First-principles data

Q: What does PET-MAD-S 1.6 (machine-learned potential) give for Al2AsGa4P5 in Pmm2 (remark: without LO-TO splitting)?
A: The top optical phonon is 460 cm-1.

Q: What does TASK give for TiO2 in P42/nmc?
A: The calculated band gap is 3.25 eV.
In the lab, TiO2 (phase not stated) shows a band gap of 3.0 eV (bulk).

Q: What does DFT (r2SCAN) give for ordered Si0.5Ge2.5N4 in I-4 (-2% biaxial strain in the (001) plane) (remark: doubtful)?
A: The hole mass (harmonic mean over directions) is 1.452 m_e.

Q: What does DFT-PBE give for ClMn2P in Cm?
A: The net moment is 0.00 μB/atom.